{"formula": "CsRbCdZrO4", "sg": "I-4", "xc": "DFT-PBEsol", "mh* (harmonic average over directions) [m_e]": 5.917, "arithmetic mean of the Voigt and Reuss shear moduli [GPa]": 9.97, "E_VRH [GPa]": 27.73, "elastic stiffness c11 [GPa]": 76.48, "elastic stiffness c12 [GPa]": 33.68, "elastic stiffness c13 [GPa]": 41.75}
{"formula": "cubic gallium tantalate", "sg": "F-43m, No. 216", "xc": "DFT-HSE06", "remark": "doubtful", "mh* (harmonic average over directions) [m_e]": 3.426}
{"formula": "KBaSF", "sg": "P4/nmm", "xc": "DFT-r2SCAN", "mh* (harmonic average over directions) [m_e]": 1.750}
{"formula": "Na2AgScCl6", "sg": "R-3", "xc": "DFT-r2SCAN", "mh* (harmonic average over directions) [m_e]": 1.755, "maximum zone-centre phonon frequency ω_max of the modelled cell [cm^-1]": 288.0, "energy relative to the composition-weighted average of Na₃ScCl₆ and Ag₃ScCl₆ in their R-3 forms [meV/atom]": 4.586}
{"formula": "orthorhombic RbLi₅O₆", "sg": "Imm2, No. 44", "xc": "DFT-PBEsol", "mh* (harmonic average over directions) [m_e]": 2.875, "maximum zone-centre phonon frequency ω_max of the modelled cell [cm^-1]": 954.0}
{"formula": "rhombohedral CuScAl₄O₈", "sg": "R3m, No. 160", "xc": "DFT-PBEsol", "remark": "doubtful", "mh* (harmonic average over directions) [m_e]": 5.264}
{"formula": "monoclinic Ag₂Au₂SnPbO₄", "sg": "C2, No. 5", "xc": "DFT-r2SCAN", "remark": "doubtful", "mh* (harmonic average over directions) [m_e]": 0.499}
{"formula": "InGaAl6N8", "sg": "P3m1", "xc": "DFT-r2SCAN", "mh* (harmonic average over directions) [m_e]": 0.818}
{"formula": "cubic KBaSb", "sg": "F-43m, No. 216", "xc": "r²SCAN-L", "remark": "doubtful", "mh* (harmonic average over directions) [m_e]": 1.248}
{"formula": "orthorhombic BaGa₂Te₄", "sg": "Cccm, No. 66", "xc": "DFT-r2SCAN", "remark": "doubtful", "mh* (harmonic average over directions) [m_e]": 0.612}
{"formula": "half-Heusler HfCoBi", "xc": "DFT (LDA)", "mh* (harmonic average over directions) [m_e]": 0.403, "arithmetic mean of the Voigt and Reuss shear moduli [GPa]": 74.98, "E_VRH [GPa]": 192.7, "elastic stiffness c11 [GPa]": 284.7, "elastic stiffness c12 [GPa]": 81.85}
{"formula": "orthorhombic CaPdO₃", "sg": "Cmcm, No. 63", "xc": "DFT (LDA)", "remark": "doubtful", "mh* (harmonic average over directions) [m_e]": 2.101}
{"formula": "monoclinic yttrium niobate", "sg": "P2/c, No. 13", "xc": "MS-B86bl", "mh* (harmonic average over directions) [m_e]": 1.778}
{"formula": "monoclinic GdGa₃O₆", "sg": "C2/m, No. 12", "xc": "DFT-r2SCAN", "remark": "doubtful", "mh* (harmonic average over directions) [m_e]": 1.700}
{"formula": "BeCd2S2Se", "sg": "Imm2", "xc": "DFT-PBEsol", "mh* (harmonic average over directions) [m_e]": 0.319, "arithmetic mean of the Voigt and Reuss shear moduli [GPa]": 23.80, "E_VRH [GPa]": 63.78, "Poisson's ratio (Voigt–Reuss–Hill average)": 0.340, "longitudinal wave speed cL in a polycrystal [km s⁻¹]": 4.534}
{"formula": "monoclinic CsMgAuSe₂", "sg": "P2/c, No. 13", "xc": "DFT-PBEsol", "remark": "doubtful: it relaxed to a cell whose proportions differ from the given one's by over 8%", "mh* (harmonic average over directions) [m_e]": 0.464, "arithmetic mean of the Voigt and Reuss shear moduli [GPa]": 9.91, "E_VRH [GPa]": 25.82, "Poisson's ratio (Voigt–Reuss–Hill average)": 0.303, "longitudinal wave speed cL in a polycrystal [km s⁻¹]": 2.436}
{"formula": "orthorhombic Sc₄S₃O₄", "sg": "Amm2, No. 38", "xc": "DFT-r2SCAN", "mh* (harmonic average over directions) [m_e]": 0.675}
{"formula": "Cu3Sc3SeS5", "sg": "P31m", "xc": "optB88-vdW", "mh* (harmonic average over directions) [m_e]": 0.506}
{"formula": "orthorhombic MgPb₂S₃", "sg": "Immm, No. 71", "xc": "DFT (LDA)", "remark": "doubtful", "mh* (harmonic average over directions) [m_e]": 0.260}
{"formula": "AlBAs2", "sg": "P-4m2", "xc": "DFT-PBEsol", "mh* (harmonic average over directions) [m_e]": 0.216}
{"formula": "rhombohedral CdZnAl₄O₈", "sg": "R3m, No. 160", "xc": "r²SCAN+rVV10", "remark": "doubtful", "mh* (harmonic average over directions) [m_e]": 2.072}
{"formula": "tetragonal MgSn₂S₃", "sg": "I4/mmm, No. 139", "xc": "DFT (LDA)", "remark": "doubtful: the gap is so narrow that the bands may be inverted", "mh* (harmonic average over directions) [m_e]": 0.173}
{"formula": "monoclinic Rb₃Bi₃Te₂SSe₃", "sg": "Cm, No. 8", "xc": "PBEsol+D3", "remark": "doubtful", "mh* (harmonic average over directions) [m_e]": 0.804}
{"formula": "orthorhombic ScAuO₃", "sg": "Cmmm, No. 65", "xc": "SCAN+rVV10", "mh* (harmonic average over directions) [m_e]": 2.068}
{"formula": "NaLi2N9", "sg": "C2/m", "xc": "r²SCAN+D3(BJ)", "mh* (harmonic average over directions) [m_e]": 2.019, "maximum zone-centre phonon frequency ω_max of the modelled cell [cm^-1]": 2214, "energy relative to the composition-weighted average of LiN₃ and NaN₃ in their C2/m forms [meV/atom]": 8.817}
{"formula": "Rb2K2AuICl2", "sg": "P2/m", "xc": "WC", "remark": "doubtful", "mh* (harmonic average over directions) [m_e]": 1.659}
{"formula": "MgCdAg2Sc2Te6", "sg": "P1", "xc": "MS0", "remark": "doubtful", "mh* (harmonic average over directions) [m_e]": 0.826}
{"formula": "orthorhombic GaAlPSb", "sg": "Pmm2, No. 25", "xc": "DFT-PBEsol", "remark": "doubtful: the gap is so narrow that the bands may be inverted", "mh* (harmonic average over directions) [m_e]": 0.152}
{"formula": "tetragonal CaAgAsO₄", "sg": "I-4, No. 82", "xc": "AM05", "mh* (harmonic average over directions) [m_e]": 4.665}
{"formula": "FrAu3S2", "sg": "P-3m1", "xc": "r²SCAN+SOC", "mh* (harmonic average over directions) [m_e]": 0.612}
{"formula": "RbKSeS", "sg": "P3m1", "xc": "DFT (LDA)", "mh* (harmonic average over directions) [m_e]": 2.028}
{"formula": "monoclinic AlGa₃S₄Te₂", "sg": "Cm, No. 8", "xc": "DFT-PBEsol", "remark": "doubtful", "mh* (harmonic average over directions) [m_e]": 0.583}